Relaxed structures from a DFT study of interstitial O near the interface of monoclinic HfO2(001) on amorphous SiO2

They can include metastable forms and reference structures, such as a clean host or a free molecule. Learned potentials proposed many of the starting structures, and made any amorphous part.

A periodic cell (Hf50O179Si39, charge +2), relaxed in r2SCAN:
268
Lattice="11.4649 0 0 0.1224 11.5557 0 0 0 26.6217" pbc="T T T"
O 10.503 1.841 0.114
O 0.55 4.076 0.056
O 2.913 8.633 0.102
O 7.966 8.842 0.121
O 3.462 11.315 0.093
O 1.197 6.73 0.214
O 6.175 4.144 0.307
O 2.806 2.29 0.517
O 9.675 5.3 0.545
O 0.62 9.31 0.515
O 7.475 0.265 0.625
Hf 5.705 11.402 0.662
O 5.499 7.002 0.768
Hf 3.586 6.776 0.948
Hf 10.028 9.015 0.974
Hf 0.803 2.235 1.214
Hf 7.785 4.496 1.236
Hf 9.15 0.785 1.399
Hf 4.744 3.181 1.365
Hf 2.434 10.098 1.545
Hf 0.161 5.581 1.575
Hf 6.859 7.996 1.675
O 1.216 0.313 1.789
O 8.341 2.696 1.831
O 3.643 4.896 1.766
O 5.884 9.732 1.897
O 10.671 7.359 2.021
O 5.505 1.458 2.37
O 10.165 10.696 2.426
O 0.944 3.777 2.546
O 7.784 6.17 2.471
O 3.323 8.361 2.581
O 8.649 8.676 2.735
O 10.846 1.752 2.751
O 6.332 4.032 2.833
O 1.706 6.276 2.831
O 3.884 10.972 2.783
O 3.565 2.848 3.232
O 10.35 5.111 3.239
O 8.165 0.556 3.288
O 1.273 9.734 3.281
O 5.925 7.586 3.507
Hf 0.247 0.002 3.649
Hf 7.179 2.297 3.674
Hf 2.658 4.618 3.681
Hf 9.532 6.97 3.703
Hf 4.873 9.355 3.737
Hf 4.013 1.057 4.016
Hf 10.895 3.356 4.145
Hf 1.808 7.936 4.118
Hf 8.714 10.31 4.097
Hf 6.358 5.694 4.161
O 1.975 0.783 4.425
O 4.358 5.392 4.487
O 6.701 10.038 4.469
O 8.894 3.007 4.554
O 11.264 7.55 4.59
O 5.9 1.318 5.047
O 1.339 3.634 5.107
O 8.257 5.926 5.13
O 10.593 10.544 5.088
O 3.683 8.246 5.169
O 11.184 1.467 5.35
O 6.643 3.787 5.401
O 2.097 6.078 5.425
O 8.986 8.392 5.386
O 4.41 10.724 5.351
O 3.635 2.06 5.912
O 1.403 8.985 5.929
O 8.328 11.343 5.937
O 10.535 4.411 5.958
O 5.995 6.604 6.061
Hf 1.634 1.74 6.267
Hf 8.528 4.062 6.343
Hf 10.896 8.628 6.334
Hf 6.328 10.974 6.276
Hf 3.97 6.367 6.356
Hf 9.962 0.418 6.722
Hf 5.36 2.76 6.7
Hf 3.15 9.657 6.729
Hf 0.81 5.072 6.763
Hf 7.737 7.356 6.769
O 6.758 9.132 7.103
O 2.183 11.449 7.066
O 9.101 2.285 7.249
O 4.423 4.55 7.154
O 11.367 6.868 7.264
O 6.292 1.074 7.677
O 1.688 3.374 7.718
O 10.934 10.271 7.714
O 8.619 5.673 7.782
O 4.048 7.967 7.782
O 4.835 10.54 7.921
O 0.149 1.293 7.952
O 7.072 3.634 8.01
O 2.486 5.934 8.047
O 9.386 8.205 8.043
O 8.868 0.07 8.533
O 4.317 2.436 8.539
O 2.039 9.287 8.519
O 11.147 4.699 8.624
O 6.706 7.046 8.702
Hf 7.949 1.857 8.902
Hf 5.716 8.821 8.925
Hf 1.146 11.099 8.875
Hf 3.388 4.231 8.962
Hf 10.257 6.52 9.04
Hf 4.75 0.607 9.252
Hf 0.247 2.911 9.334
Hf 7.153 5.222 9.418
Hf 2.58 7.546 9.432
Hf 9.433 9.816 9.37
O 2.783 0.203 9.68
O 7.432 9.576 9.72
O 5.173 4.879 9.899
O 0.567 7.122 9.954
O 9.716 2.124 10.182
O 6.612 0.853 10.265
O 2.065 3.208 10.28
O 0.594 1.068 10.449
O 9.008 5.39 10.41
O 4.469 7.75 10.411
O 11.281 10.217 10.381
O 7.434 3.294 10.529
O 5.16 10.247 10.502
O 2.9 5.605 10.615
O 9.749 7.939 10.727
O 4.36 1.624 11.062
O 2.138 8.883 11.101
O 8.954 11.021 11.106
O 11.271 3.876 11.237
Hf 10.451 0.504 11.538
Hf 2.403 1.187 11.493
Hf 7.036 10.59 11.538
Hf 9.238 3.705 11.638
Hf 4.767 5.928 11.646
O 6.777 6.172 11.596
Hf 0.213 8.238 11.631
Hf 6.154 2.272 11.791
Hf 3.882 9.486 11.907
Hf 1.597 4.587 11.995
O 7.587 8.825 12.28
O 3.024 11.147 12.419
O 4.991 3.85 12.503
O 1.516 6.842 12.454
Hf 8.516 7.042 12.45
O 10.267 9.746 12.687
O 2.532 2.857 12.827
O 0.471 0.45 12.93
O 7.237 0.768 12.864
O 9.632 1.824 12.931
O 3.996 7.752 13.03
O 5.518 10.533 13.044
O 7.572 3.184 13.084
O 9.399 5.018 13.135
O 10.615 7.091 13.162
O 3.315 5.398 13.253
O 9.225 9.32 13.275
O 4.763 1.581 13.608
Si 3.979 3.079 13.56
O 0.535 4.768 13.64
Si 2.712 6.874 13.551
Si 8.196 1.823 13.721
Si 10.69 5.614 13.969
O 1.239 9.652 14.014
Si 5.022 0.029 14.229
Si 0.65 11.204 14.318
O 8.128 7.048 14.388
O 2.137 7.348 14.986
O 3.91 10.893 14.974
O 10.654 10.979 15.003
O 3.828 3.505 15.059
O 8.117 1.739 15.327
O 6.098 0.233 15.396
O 1.485 0.357 15.41
Si 1.39 8.722 15.398
O 10.505 5.463 15.561
O 8.801 9.198 15.808
Si 8.176 7.675 15.869
O 11.331 8.593 15.891
Si 10.258 9.814 16.091
Si 2.814 11.079 16.13
Si 6.81 1.375 16.286
O 6.684 7.755 16.442
O 5.885 2.698 16.48
Si 4.502 3.561 16.522
O 2.25 9.587 16.462
O 4.71 5.131 16.803
O 9.004 6.862 17.013
Si 10.284 5.882 17.117
O 3.29 0.295 17.386
O 3.394 2.938 17.506
O 10.384 10.454 17.539
O 0.132 6.663 17.645
O 7.159 0.75 17.726
O 4.49 7.706 17.665
Si 6.005 8.301 17.795
O 6.265 9.887 17.82
Si 4.154 6.136 17.956
O 2.578 5.956 18.123
O 10.064 4.683 18.217
Si 2.993 1.603 18.316
O 1.434 1.564 18.698
Si 7.009 11.019 18.715
Si 1.206 6.406 18.825
Si 10.077 10.582 19.123
O 6.596 7.72 19.198
O 4.948 5.673 19.281
O 8.462 10.588 19.307
O 10.66 0.377 19.631
O 3.97 1.568 19.575
Si 10.727 4.395 19.71
O 1.427 7.755 19.662
O 0.645 5.234 19.778
Si 0.364 1.452 19.92
O 10.776 9.345 19.901
O 5.965 11.289 19.914
O 11.062 2.856 20.002
Si 6.119 6.448 20.077
O 7.376 5.484 20.324
Si 0.763 8.938 20.515
O 1.811 10.183 20.477
Si 4.822 0.739 20.661
O 9.782 4.864 20.932
O 1.206 1.047 21.265
O 5.818 1.751 21.412
O 5.465 6.841 21.514
O 3.693 0.008 21.595
Si 8.316 5.014 21.555
Si 2.209 11.27 21.631
O 5.21 4.208 21.981
O 7.735 3.588 22.123
O 0.573 8.495 22.064
Si 6.231 2.997 22.329
Si 5.035 5.705 22.583
O 8.299 6.169 22.717
O 3.544 5.834 23.126
O 1.731 10.622 23.062
Si 0.773 9.332 23.43
O 6.042 2.429 23.847
O 6.002 5.811 23.88
Si 7.397 6.579 24.014
O 10.802 9.792 23.994
O 10.14 0.689 24.339
O 7.129 8.145 24.275
O 11.236 2.981 24.418
O 1.725 4.655 24.371
O 8.298 10.401 24.511
O 3.528 1.413 24.581
Si 3.233 5.154 24.569
O 1.372 8.389 24.6
O 10.726 5.501 24.764
Si 9.825 10.757 24.817
Si 4.816 2.405 24.875
O 4.16 3.87 24.942
Si 0.342 4.35 25.063
Si 11.098 1.609 25.209
O 8.152 6.009 25.345
Si 7.294 9.397 25.297
O 1.133 1.075 25.694
O 3.472 6.192 25.73
O 5.96 10.182 25.725
Si 9.702 6.207 25.786
Si 2.772 1.085 25.976
O 10.158 7.717 26.023
Si 1.412 8.21 26.195
O 5.236 1.81 26.352
O 9.99 10.769 26.443

A periodic cell (Hf50O179Si39, charge +1, net moment 1 μB), relaxed in r2SCAN:
268
Lattice="11.4649 0 0 0.1224 11.5557 0 0 0 26.6217" pbc="T T T"
O 10.505 1.834 0.109
O 0.546 4.076 0.053
O 2.896 8.637 0.085
O 7.957 8.841 0.12
O 3.462 11.316 0.092
O 1.184 6.73 0.202
O 6.169 4.156 0.306
O 2.798 2.291 0.516
O 9.667 5.297 0.537
O 0.607 9.309 0.504
O 7.468 0.26 0.621
Hf 5.696 11.403 0.684
O 5.479 7.017 0.753
Hf 3.569 6.781 0.948
Hf 10.017 9.014 0.976
Hf 0.798 2.232 1.219
Hf 7.78 4.491 1.238
Hf 9.141 0.782 1.401
Hf 4.743 3.188 1.381
Hf 2.425 10.094 1.544
Hf 0.154 5.582 1.578
Hf 6.847 7.988 1.677
O 1.209 0.31 1.781
O 8.332 2.689 1.821
O 3.635 4.899 1.76
O 5.885 9.732 1.903
O 10.659 7.356 2.011
O 5.496 1.45 2.371
O 10.155 10.689 2.414
O 0.936 3.773 2.543
O 7.771 6.166 2.462
O 3.313 8.358 2.57
O 10.838 1.746 2.747
O 8.638 8.668 2.733
O 6.321 4.023 2.829
O 1.7 6.276 2.824
O 3.879 10.967 2.779
O 3.563 2.851 3.235
O 10.346 5.111 3.234
O 8.154 0.55 3.282
O 1.267 9.732 3.276
O 5.908 7.577 3.498
Hf 0.239 0 3.654
Hf 7.168 2.292 3.684
Hf 2.648 4.619 3.691
Hf 9.522 6.968 3.71
Hf 4.863 9.351 3.744
Hf 4 1.053 4.026
Hf 10.886 3.353 4.149
Hf 1.798 7.933 4.126
Hf 8.699 10.304 4.1
Hf 6.346 5.689 4.167
O 1.964 0.781 4.417
O 8.883 3.015 4.53
O 4.348 5.389 4.486
O 6.688 10.017 4.477
O 11.254 7.554 4.579
O 5.892 1.312 5.046
O 1.335 3.63 5.101
O 8.244 5.926 5.113
O 10.581 10.544 5.072
O 3.675 8.243 5.167
O 11.177 1.466 5.347
O 6.629 3.781 5.396
O 2.09 6.076 5.421
O 8.98 8.387 5.388
O 4.402 10.72 5.354
O 3.624 2.042 5.914
O 1.394 8.972 5.934
O 8.312 11.331 5.922
O 10.525 4.393 5.955
O 5.984 6.605 6.059
Hf 1.622 1.736 6.28
Hf 8.512 4.052 6.345
Hf 10.885 8.618 6.347
Hf 6.315 10.966 6.294
Hf 3.958 6.354 6.374
Hf 9.941 0.414 6.715
Hf 5.349 2.747 6.716
Hf 3.146 9.644 6.742
Hf 0.802 5.06 6.772
Hf 7.728 7.351 6.78
O 4.397 4.531 7.144
O 6.773 9.144 7.138
O 2.167 11.436 7.055
O 9.052 2.256 7.199
O 11.346 6.853 7.246
O 6.255 1.05 7.682
O 1.677 3.355 7.709
O 8.601 5.666 7.749
O 10.924 10.275 7.691
O 4.047 7.955 7.786
O 4.816 10.521 7.932
O 0.136 1.282 7.96
O 7.057 3.612 7.999
O 2.473 5.92 8.049
O 9.384 8.201 8.056
O 8.829 0.053 8.502
O 4.309 2.429 8.546
O 2.042 9.287 8.526
O 11.163 4.694 8.613
O 6.702 7.04 8.696
Hf 7.947 1.856 8.917
Hf 1.142 11.101 8.87
Hf 3.347 4.203 8.97
Hf 5.712 8.812 8.952
Hf 10.244 6.504 9.051
Hf 4.739 0.592 9.279
Hf 0.185 2.897 9.359
Hf 7.119 5.201 9.417
Hf 9.407 9.839 9.371
Hf 2.556 7.541 9.456
O 2.745 0.26 9.66
O 7.451 9.516 9.799
O 5.12 4.882 9.858
O 0.552 7.095 9.939
O 9.683 2.295 10.011
O 6.613 0.808 10.294
O 2.03 3.173 10.293
O 9.005 5.316 10.318
O 11.286 10.086 10.268
O 4.479 7.727 10.408
O 0.513 0.996 10.52
O 7.366 3.267 10.527
O 5.157 10.239 10.5
O 2.868 5.587 10.642
O 9.698 7.862 10.778
O 4.349 1.624 11.072
O 2.163 8.804 11.128
O 8.997 11.075 11.093
O 11.259 3.865 11.25
Hf 2.376 1.191 11.524
O 6.781 6.011 11.511
Hf 9.213 3.687 11.584
Hf 4.761 5.898 11.633
Hf 7.083 10.536 11.591
Hf 0.177 8.179 11.681
Hf 10.574 0.294 11.774
Hf 6.146 2.226 11.81
Hf 3.924 9.437 11.916
Hf 1.565 4.575 12.021
O 6.861 8.468 12.25
O 3.031 11.104 12.33
Hf 8.415 7.06 12.437
O 5.022 3.873 12.493
O 1.494 6.814 12.538
O 11.002 9.96 12.467
O 2.546 2.882 12.838
O 8.06 9.165 12.817
O 7.251 0.747 12.893
O 9.665 1.776 12.905
O 9.369 5.106 13.021
O 4.017 7.674 13.022
O 0.688 0.661 13.116
O 7.622 3.163 13.068
O 5.486 10.588 13.071
O 3.298 5.343 13.292
O 10.554 7.189 13.264
O 4.793 1.647 13.606
Si 3.987 3.153 13.557
O 0.456 4.786 13.637
Si 2.728 6.838 13.591
Si 8.237 1.801 13.705
Si 10.618 5.656 13.952
Si 5.022 0.102 14.241
O 1.512 9.749 14.173
O 8.062 6.946 14.393
Si 0.795 11.242 14.397
O 10.71 10.92 14.855
O 2.246 7.36 15.046
O 3.864 11.098 15.011
O 3.85 3.508 15.082
O 8.169 1.735 15.318
O 6.107 0.274 15.41
O 10.408 5.414 15.539
Si 1.571 8.765 15.496
O 1.418 0.327 15.694
O 8.91 9.115 15.658
Si 8.193 7.652 15.827
O 11.497 8.653 15.957
Si 10.322 9.787 15.99
Si 6.854 1.41 16.273
Si 2.864 11.117 16.267
O 6.722 7.821 16.438
O 5.963 2.759 16.463
Si 4.568 3.598 16.516
O 2.457 9.57 16.597
O 4.756 5.176 16.779
O 9 6.865 17.016
Si 10.253 5.851 17.096
O 10.313 10.492 17.426
O 3.376 0.328 17.517
O 3.494 2.983 17.543
O 0.139 6.594 17.589
O 7.179 0.793 17.725
O 4.529 7.729 17.673
Si 6.041 8.328 17.799
O 6.288 9.916 17.84
Si 4.182 6.16 17.94
O 2.603 5.974 18.103
O 10.035 4.668 18.221
Si 3.063 1.677 18.375
O 1.493 1.681 18.716
Si 7.03 11.065 18.711
Si 1.206 6.381 18.781
Si 10.093 10.61 19.023
O 6.622 7.729 19.202
O 4.965 5.68 19.268
O 8.488 10.641 19.296
O 10.725 0.388 19.509
O 1.392 7.731 19.628
O 4 1.675 19.669
Si 10.721 4.389 19.703
O 0.657 5.202 19.738
O 10.793 9.369 19.801
Si 0.388 1.474 19.89
O 5.98 11.343 19.904
O 11.037 2.849 20.021
Si 6.133 6.453 20.069
O 7.383 5.481 20.325
O 1.827 10.159 20.448
Si 0.75 8.937 20.465
Si 4.842 0.763 20.694
O 9.796 4.885 20.934
O 1.203 1.021 21.237
O 5.851 1.72 21.499
O 5.467 6.836 21.505
Si 8.328 5.028 21.558
Si 2.212 11.248 21.603
O 3.82 11.546 21.578
O 5.226 4.198 21.983
O 0.529 8.51 22.019
O 7.755 3.601 22.139
Si 6.256 3.005 22.366
Si 5.038 5.699 22.576
O 8.298 6.191 22.711
O 1.727 10.602 23.031
O 3.545 5.824 23.114
Si 0.75 9.326 23.4
O 6.071 2.473 23.896
O 6.003 5.815 23.872
Si 7.394 6.592 24.012
O 10.784 9.797 23.966
O 10.137 0.69 24.334
O 7.115 8.155 24.274
O 11.238 2.977 24.416
O 1.716 4.665 24.363
O 8.287 10.405 24.508
O 3.545 1.42 24.587
Si 3.225 5.162 24.565
O 1.345 8.386 24.578
O 10.717 5.496 24.759
Si 9.816 10.757 24.81
Si 4.823 2.422 24.898
O 4.149 3.879 24.946
Si 0.337 4.35 25.063
Si 11.1 1.604 25.207
O 8.148 6.014 25.335
Si 7.282 9.406 25.304
O 1.138 1.067 25.676
O 3.459 6.209 25.717
O 5.95 10.189 25.731
Si 9.697 6.208 25.783
Si 2.773 1.087 25.976
O 10.15 7.719 26.011
Si 1.396 8.21 26.18
O 5.233 1.821 26.371
O 9.985 10.764 26.432

A periodic cell (Hf50O179Si39, charge -2), relaxed in r2SCAN:
268
Lattice="11.4649 0 0 0.1224 11.5557 0 0 0 26.6217" pbc="T T T"
O 10.513 1.827 0.138
O 0.547 4.07 0.082
O 2.883 8.634 0.106
O 7.943 8.826 0.117
O 3.458 11.305 0.092
O 1.158 6.727 0.194
O 6.192 4.152 0.295
O 2.789 2.28 0.531
O 9.663 5.297 0.529
O 0.599 9.306 0.551
O 7.473 0.226 0.653
Hf 5.688 11.406 0.736
O 5.443 6.99 0.8
Hf 3.528 6.768 1.012
Hf 10.003 9.015 1.012
Hf 0.797 2.213 1.268
Hf 7.79 4.475 1.255
Hf 9.146 0.767 1.443
Hf 4.766 3.196 1.406
Hf 0.147 5.567 1.614
Hf 2.427 10.094 1.58
O 3.622 4.867 1.741
Hf 6.835 7.966 1.69
O 1.212 0.302 1.803
O 8.34 2.673 1.808
O 5.871 9.707 1.879
O 10.64 7.337 1.992
O 5.505 1.437 2.351
O 10.161 10.67 2.422
O 7.769 6.152 2.461
O 0.951 3.751 2.58
O 3.314 8.353 2.565
O 8.628 8.659 2.723
O 10.84 1.729 2.774
O 6.324 4.012 2.817
O 1.728 6.263 2.79
O 3.905 10.98 2.756
O 8.18 0.559 3.306
O 3.63 2.875 3.277
O 10.371 5.104 3.25
O 1.319 9.755 3.347
O 5.934 7.59 3.518
Hf 0.276 0.023 3.743
Hf 7.182 2.296 3.709
Hf 2.637 4.598 3.737
Hf 9.505 6.958 3.725
Hf 4.868 9.356 3.754
Hf 4.004 1.054 4.055
Hf 1.782 7.901 4.143
Hf 8.698 10.292 4.129
Hf 10.92 3.317 4.221
Hf 6.339 5.681 4.189
O 1.989 0.867 4.402
O 4.343 5.418 4.443
O 6.673 10.058 4.435
O 8.889 3.046 4.503
O 11.229 7.568 4.535
O 5.91 1.318 5.02
O 8.246 5.932 5.117
O 3.675 8.251 5.132
O 10.59 10.535 5.072
O 1.364 3.62 5.156
O 4.384 10.733 5.331
O 11.19 1.471 5.372
O 6.629 3.792 5.378
O 2.08 6.055 5.388
O 8.959 8.39 5.363
O 8.308 11.276 5.938
O 3.669 1.977 5.986
O 10.523 4.369 5.98
O 1.393 8.743 5.991
O 5.971 6.565 6.061
Hf 6.294 10.986 6.305
Hf 8.509 4.05 6.362
Hf 3.931 6.365 6.38
Hf 10.859 8.614 6.366
Hf 1.71 1.652 6.467
Hf 9.953 0.414 6.748
Hf 3.099 9.639 6.699
O 1.793 11.189 6.723
Hf 5.369 2.784 6.755
Hf 0.8 5.051 6.813
Hf 7.707 7.36 6.797
O 8.945 2.218 7.111
O 4.318 4.526 7.095
O 6.702 9.134 7.067
O 11.285 6.824 7.218
O 6.196 1.043 7.631
O 4.019 7.946 7.734
O 10.882 10.243 7.686
O 1.664 3.392 7.775
O 8.587 5.661 7.768
O 4.732 10.519 7.91
O 0.034 1.294 7.987
O 7.051 3.656 7.972
O 2.444 5.945 8.028
O 9.35 8.192 8.017
O 2.6 1.007 8.446
O 8.815 0.088 8.517
O 2.094 9.347 8.527
O 11.152 4.706 8.64
O 4.559 2.617 8.682
O 6.693 7.069 8.668
Hf 7.868 1.859 8.909
Hf 5.66 8.841 8.926
Hf 1.225 11.159 8.881
Hf 3.336 4.224 9.001
Hf 10.231 6.512 9.06
Hf 4.424 0.633 9.246
Hf 9.406 9.846 9.346
Hf 0.19 2.886 9.405
Hf 7.105 5.232 9.423
Hf 2.495 7.572 9.451
O 7.404 9.534 9.695
O 5.092 5.044 9.797
O 9.628 2.444 9.872
O 0.517 7.132 9.894
O 6.524 0.874 10.212
O 11.285 10.203 10.203
O 4.414 7.777 10.329
O 2.056 3.197 10.39
O 8.963 5.412 10.415
O 7.313 3.33 10.506
O 5.162 10.249 10.485
O 2.779 11.18 10.467
O 0.514 1.072 10.583
O 2.81 5.646 10.613
O 9.694 7.945 10.706
O 4.211 1.594 11.064
O 2.051 8.806 11.146
O 8.965 10.981 11.098
O 11.251 3.906 11.27
O 6.719 6.177 11.5
Hf 9.195 3.636 11.572
Hf 4.707 6.051 11.568
Hf 7.035 10.472 11.569
Hf 2.281 1.253 11.696
Hf 6.079 2.195 11.732
Hf 0.1 8.27 11.697
Hf 3.711 9.782 11.823
Hf 10.737 11.544 11.778
Hf 1.548 4.647 12.04
O 4.982 3.923 12.345
Hf 8.413 7.056 12.35
O 7.607 8.801 12.372
O 1.415 6.866 12.569
O 10.972 9.859 12.708
O 7.2 0.679 12.768
O 9.639 1.661 12.781
O 2.53 2.99 12.934
O 3.921 7.918 12.899
O 7.581 3.071 12.996
O 5.473 10.466 13.021
O 3.336 11.473 12.984
O 0.713 0.608 13.131
O 9.343 4.921 13.102
O 3.356 5.525 13.21
O 10.461 7.073 13.168
Si 4.046 3.223 13.496
Si 2.728 6.995 13.509
O 4.795 1.732 13.579
Si 8.212 1.69 13.573
O 0.473 4.785 13.686
Si 10.576 5.584 13.929
Si 4.699 0.011 14.068
O 1.584 9.774 14.237
O 8.035 6.928 14.346
Si 0.845 11.247 14.458
O 4.04 3.768 14.979
O 2.3 7.384 15.034
O 10.812 11.012 15.086
O 5.943 0.307 15.178
O 8.143 1.604 15.193
O 3.998 10.769 15.261
O 10.378 5.406 15.54
Si 1.534 8.728 15.496
O 8.872 9.15 15.542
O 1.585 0.364 15.676
Si 8.162 7.679 15.738
O 11.424 8.54 15.803
Si 10.312 9.729 15.955
Si 6.775 1.308 16.074
O 5.99 2.708 16.422
O 6.699 7.831 16.4
Si 2.872 10.987 16.354
Si 4.613 3.555 16.451
O 2.247 9.516 16.732
O 4.803 5.063 16.987
O 8.978 6.936 16.968
Si 10.197 5.886 17.059
O 3.44 2.812 17.283
O 7.143 0.675 17.531
O 10.274 10.197 17.491
O 0.083 6.608 17.597
O 3.288 0.178 17.679
O 4.499 7.659 17.658
Si 6.004 8.279 17.764
O 6.196 9.864 17.872
Si 4.13 6.114 18.007
O 2.543 5.947 18.113
O 9.948 4.709 18.2
Si 3.003 1.648 18.297
Si 6.971 11.066 18.62
O 1.433 1.749 18.653
Si 1.141 6.361 18.779
Si 10.024 10.543 19.029
O 6.588 7.675 19.174
O 8.416 10.66 19.276
O 10.688 0.354 19.38
O 4.809 5.741 19.427
O 3.934 1.809 19.602
Si 10.639 4.377 19.657
O 0.592 5.16 19.714
O 1.298 7.698 19.656
Si 0.313 1.467 19.791
O 5.93 11.468 19.795
O 10.919 2.819 19.945
O 10.695 9.379 19.952
Si 6.074 6.466 20.111
O 7.306 5.457 20.33
O 1.773 10.13 20.423
Si 0.689 8.915 20.501
Si 4.773 0.852 20.595
O 9.735 4.869 20.91
O 1.114 1.007 21.15
O 3.63 0.041 21.457
O 5.761 1.776 21.464
Si 2.154 11.26 21.535
Si 8.275 5.02 21.55
O 5.498 6.889 21.578
O 5.2 4.246 22.017
O 7.713 3.594 22.139
O 0.55 8.486 22.062
Si 6.202 3.022 22.368
Si 5.031 5.742 22.629
O 8.265 6.193 22.691
O 1.71 10.634 22.987
O 3.536 5.871 23.156
Si 0.752 9.354 23.415
O 6.038 2.455 23.882
O 6.003 5.83 23.918
O 10.776 9.833 23.941
Si 7.396 6.614 24.018
O 7.111 8.177 24.266
O 10.121 0.707 24.358
O 11.24 2.977 24.448
O 1.72 4.652 24.382
O 8.283 10.41 24.512
O 3.524 1.432 24.601
Si 3.219 5.178 24.603
O 1.346 8.447 24.61
O 10.733 5.499 24.769
Si 9.809 10.765 24.824
Si 4.807 2.423 24.914
O 4.157 3.892 24.935
Si 0.343 4.349 25.099
Si 11.1 1.601 25.24
O 8.174 6.034 25.313
Si 7.271 9.421 25.321
O 1.133 1.038 25.672
O 5.944 10.212 25.73
O 3.446 6.218 25.751
Si 9.715 6.227 25.792
Si 2.764 1.079 25.997
O 10.156 7.742 25.997
Si 1.383 8.219 26.214
O 5.232 1.826 26.373
O 9.992 10.752 26.434
